Simulation summary

gaseous TiCl2(NEtMe)⁻, triplet, anion of: dichloro(ethylmethylamido)titanium by ωB97X-D3(BJ) => ZPE correction 3.023 eV
C interstitial at the coincidence-site-lattice interface between tetragonal WSi2(110) and Ti-terminated TiN(111), one solute atom per 0.71 nm², matched at 4:9 surface cells, rotated by 0.2°, TiN strained by 1.2% and 0.4% by PBEsol (remark: not checked against measurements; an idealized interface, with no sites tried inside the TiN) => lowest segregation energy relative to an interstitial site in bulk WSi2 (negative = favored) -3.60 eV
gas-phase reaction Mo(Me-amd)3 + NH3 → Mo(NH2)(Me-amd)2 + HMe-amd, Me-amd: N,N'-dimethylacetamidinato by PBE0-D3(BJ) => magnitude of the imaginary frequency at the transition state 917 cm-1, breaking N-H bond length in the transition state 1.321 Å, breaking Mo-N bond length in the transition state 3.262 Å, N···H separation in the TS structure for the nascent bond 1.239 Å, Mo···N separation in the TS structure for the nascent bond 2.160 Å
bare Cu(111) surface, reaction MoCl5 → MoCl4* + Cl* (dissociative adsorption), 0.88 nm² cell by rev-vdW-DF2//r²SCAN+rVV10 (remark: r2SCAN+rVV10 missed its lab check on barriers) => energy barrier measured from the adsorbed state 0.23 eV, apparent activation energy (TS relative to the separated reactants) -2.39 eV, reverse barrier 0.42 eV
beta-Si3N4 in P63/m, Mn on Si's site, in its lowest form at each charge by r2SCAN (remark: not checked against measurements) => double acceptor level (2−/−) above Ev 2.61 eV, linear pressure coefficient of ε(-1/-2) − E_VBM 25 meV/GPa, pressure coefficient of the depth of the (-1/-2) charge transition level below the conduction band edge -10 meV/GPa
O vacancy near the amorphous ZrO2/amorphous Al2O3 interface, 4.2 Å into the amorphous ZrO2 from interface 1, at a site bonded to 3 Zr by HSE06 (remark: one site in one model; the glass itself may hold the carrier; this method missed its lab check) => energy of the vertical +1 → 0 charge transition level measured from the valence band edge of amorphous ZrO2 5.21 eV, reorganisation energy released in charge state 0 after vertical charge transition from +1 0.90 eV, energy of the vertical 0 → +1 charge transition level measured from the valence band edge of amorphous ZrO2 3.31 eV, reorganisation energy released in charge state +1 after vertical charge transition from 0 1.00 eV, total mass-weighted displacement, +1/0 2.8 amu^½ Å
gaseous NbEt5 by PBE0-D3(BJ) => shortest Nb-C bond length (center to ligand) 2.171 Å, maximum Nb-C distance between the central atom and its ligands 2.191 Å, IAO partial charge of the central Nb atom 1.30 e, net atomic charge of the central niobium atom by Bader partitioning 2.04 e
reaction AlCpCl* → Al(Cp)* + Cl* on Al/Ni-terminated NiAl(110) by harmonic transition-state theory on RPBE//rev-vdW-DF2 => log10(k1/s⁻¹), forward step, T = 200 °C 11.1, log10(k1/s⁻¹), forward step, T = 300 °C 11.3, log10(k1/s⁻¹), forward step, T = 400 °C 11.4, 300 °C reverse rate constant per site at unit coverages, log10(k/s⁻¹) 11.4
amorphous GaZnO_x (Ga/Zn = 5/1), O vacancy (charge +1; the missing O was bonded to 2 Ga and 1 Zn; nearest metals Ga at 1.7 Å, Ga at 2.5 Å, Zn at 2.8 Å, Ga at 3.4 Å and Ga at 3.6 Å) by HSE06 (remark: not checked against measurements; a learned potential made the glass; it may ionize in a larger cell) => relative energy referenced to the average of the two adjacent charge states (if positive, not stable at any Fermi level) 0.51 eV
α-PbO2-structured TiO2 with 1 Be_Ti and 2 Sb_Ti substitutions in 8 formula units, lowest arrangement found, stress-free, space group P1 by HSE06 on r²SCAN+rVV10 geometries (remark: not checked against measurements; the α-PbO2-type cell is partly reconstructed; the α-PbO2-type cell's phonons weren't tested) => calculated band-gap energy 4.03 eV
an O vacancy near the interface of orthorhombic Hf0.5Zr0.5O2(100) on amorphous SiO2, 3.0 Å into the orthorhombic Hf0.5Zr0.5O2 from interface 2, at a site bonded to 2 Hf + 1 Zr by HISS (remark: one site in one model; the same calculation in HSE06 missed its lab check) => defect charge transition energy (+2/+1) above the valence band edge of orthorhombic Hf0.5Zr0.5O2 4.85 eV
intact Ga–O bond near the amorphous HfO2/amorphous InGaZnO4 interface, 1.4 Å into the amorphous InGaZnO4 from interface 2, total charge 0, reaction: among the atoms of Ga-O + H2, a step that breaks Ga-O and H-H and forms Ga-O, In-H, Zn-O and O-H by HSE06 (remark: one path at one site in one model; a more direct path may be much lower; not checked against measurements) => Ea (forward) 0.90 eV, reverse barrier 1.08 eV
SiN:H (amorphous, H content 20 at.%, model Si44N62H26), reaction Si-H + H2O → Si-OH + H2 of one molecule with one Si-H bond, at one 1.48 Å bond picked as typical, with the attacked Si bonded to H at 1.48, N at 1.73, N at 1.74 and N at 1.81 Å, and the leaving H to 1 Si by PBE0-D3(BJ) on r²SCAN+rVV10 geometries (remark: not checked against measurements; the glass is a bond-switching model) => E(pre-reaction complex) − E(empty glass) − E(free molecule) -0.65 eV
scandium-doped HfO2 in the polar Pca2_1 phase, Sc on 6.25% of cation sites with compensating V_O on 1.56% of O sites, (001) film at +2% biaxial strain, one quasi-random Hf30Sc2O63 cell by r²SCAN+rVV10 => Bader charge of Sc (average) 2.12 e, Bader charge of Hf (average) 2.73 e, Bader charge of O (average) -1.37 e
gas-phase dissociation AlH2(iBu) → AlH2 + iBu by PBE0-D3(BJ)//ωB97X-D3(BJ) (remark: not checked against measurements) => BDE at 0 K 3.15 eV
single Cu atom on freestanding 1H-MoSe2 monolayer with two adjacent Se column vacancies (four Se atoms missing) by r²SCAN+rVV10 (remark: this method missed its lab check) => depth of the deepest binding site below the free-atom energy (positive if bound) 3.66 eV, energy at the top of the pass-through barrier, relative to the atom far from the sheet -2.36 eV, relative energy of the deepest site (zero: Cu atom in its bulk) 0.47 eV, transition-state energy of through-layer migration, bulk copper as reference 1.78 eV, ΔE_min (ref. adatom on pristine sheet) -2.04 eV, energy of the penetration transition state referenced to the adatom on the pristine sheet -0.73 eV
reaction MoCp(CO)2(NO)(g) + 11/3 O3(g) → Mo(s) + 7 CO2(g) + 5/2 H2(g) + 1/2 N2(g) by CCSD(T) with measured sublimation enthalpies => enthalpy of reaction at 298 K -31.82 eV
interstitial F at the coincidence interface of tetragonal MoSi2(110) with β-Si3N4(0001), one solute atom per 0.53 nm², matched at 3:1 surface cells, rotated by 29.9°, Si3N4 strained by 3.1% and 2.8% by RPBE (remark: the same calculation in r2SCAN missed its lab check; an idealized interface, with no sites tried inside the Si3N4; the fracture surfaces are metastable) => change in ideal work of separation per segregant atom, Rice-Wang thermodynamic model, segregant on the MoSi2 fracture surface (negative if embrittling) -1.47 eV
surface obtained by adsorbing 1.7 HCl per nm² on the bare (111) face of bixbyite-structured In2O3, 1.78 nm² cell by r²SCAN+rVV10 => avg. Bader partial charge, added H on 1 O 0.58 e, d(H-O), mean for added H bonded to 1 O 0.964 Å
Si-O hydrolysis aided by F⁻ (aqueous, SiO2 modeled as the cluster Si(OH)2F-OSiH3), 3 further explicit waters, etchant at 1 mol/L, associative path by PBE0-D3(BJ)/SMD//B3LYP-D4 (remark: this method missed its lab check; in ωB97M-V/SMD it lies below a neighboring minimum, so is no barrier from that side; the vibrations don't confirm a saddle) => relative Gibbs energy of TS2 (hydrogen transfer, 25 °C, separated reactants as zero) 35.1 kJ mol⁻¹
*Mo(HF)N → *MoN + *HF on β-Mo2N(001) (Mo/N-terminated) by rev-vdW-DF2 => Mo-F bond length in the transition state (breaking bond) 3.10 Å, transition-state imaginary-mode wavenumber with immobile slab atoms, sign dropped 96 cm-1, Bader charge on the adsorbate in the transition state (net) -0.67 e, ZPE correction to Ea,fwd 0.01 eV
alpha-quartz SiO2, Al_{Si}–N_{O} center, charge 0, spin 1, about C1 symmetry, nucleus: O with 2 Si at 1.59 to 1.63 Å, 2.72 Å from the atom with the most spin by PBEsol on HSE06 geometries => ¹⁷O isotropic hyperfine coupling constant -2.71 MHz, ¹⁷O anisotropic hfi parameter (A∥ − a)/2 -1.36 MHz, CQ(¹⁷O) -4.74 MHz, atomic spin population (Voronoi partitioning) 0.020 electrons
the reaction Ir(C2H4)(acac)* → Ir(acac)* + C2H4* on Ir(111), acac: acetylacetonate by rev-vdW-DF2 (remark: this method puts whole depositions too far uphill) => surface reaction energy ΔE, each adsorbate in its own cell 0.15 eV
amorphous In-Ga-Zn oxide (In:Ga:Zn = 1:1:4), Ga atom (bonded to 4 O; 3.53 Å from the defect) at an O vacancy holding one H (charge -1; as H on metal; the missing O was bonded to 1 In and 3 Zn; nearest metals Ga at 1.5 Å, In at 1.8 Å, Zn at 2.5 Å, Zn at 2.6 Å and Zn at 3.3 Å) by r2SCAN (remark: not checked against measurements; a learned potential made the glass; metals trap two of the electrons, and in HSE06 such forms are almost never as stable as charge +1; without the cell's charged background, about 0.2 eV higher per unit of positive charge; with the core hole its sign may differ) => initial-state Ga 1s core-level binding energy shift relative to the Ga average in the defect-free film 0.05 eV, initial-state gallium 1s core-electron binding energy minus that of the same atom without the defect -0.03 eV
a-Ga2O3 with interstitial H, 180-atom sample no. 3, Fermi level at the conduction band minimum, against ½H2 by HSE06 (relaxed in HSE06) (remark: a learned potential made the glass; not checked against measurements) => formation energy at the most stable site in charge state +1 -0.18 eV, formation energy of the charge -1 defect at its most stable site, with only hydrides counted in the -1 state 0.33 eV
peroxide defect formed by hole self-trapping (charge state +2) in low-density a-InGaZnO4 (4.75 g/cm³), mean over sites at the top of the valence band by DD-PBE0 (remark: a learned potential made the glass; not checked against measurements, and a related check on crystals missed) => transition level (0/2+) below Ec 2.56 eV, transition level (0/2+) above Ev 1.59 eV
gas-phase dissociation AsH2(iPr) → AsH2 + iPr by r²SCAN-D4//ωB97X-D3(BJ) (remark: not checked against measurements) => BDE at 0 K 2.20 eV
AuGa in Pnma, r2SCAN structure, axes b < a < c by r²SCAN + SOC => Fermi velocity averaged over the Fermi surface 10.7 ×10⁵ m/s
Na2HgPb in Cmcm, r2SCAN structure, axes c < b < a by r²SCAN + SOC => ρλ along the a axis at constant λ 312 ×10⁻¹⁶ Ω m², ρ₀λ product along b (constant mean free path approximation) 65.6 ×10⁻¹⁶ Ω m², ρλ along the c axis at constant λ 61.1 ×10⁻¹⁶ Ω m², ρλ product (constant mean free path, from the direction-averaged conductivity) 86.2 ×10⁻¹⁶ Ω m²
gaseous GeH2(GeH3)⁺, singlet, cation of: (germyl)dihydridogermanium by ωB97X-D3(BJ) => ZPE correction 1.042 eV, harmonic wavenumber of the lowest-frequency vibration 31 cm-1, highest harmonic vibrational frequency 2270 cm-1
monoclinic (P21/c) HfO2 with In on 6.25% of the cation sites and Ta on 6.25% of the cation sites, stress-free, one quasi-random Hf28In2Ta2O64 cell by LDA (remark: not checked against measurements) => total energy difference with respect to the polar Pca2_1 polymorph -41.9 meV per formula unit
sapphire (Al2O3), Fe_{Al} center, net spin 4 μB at charge +1 and 5 μB at charge 0, in a metastable form at charge +1 by DD-r²SCAN => donor level (0/+) above Ev 1.37 eV, donor level (0/+) below Ec 8.78 eV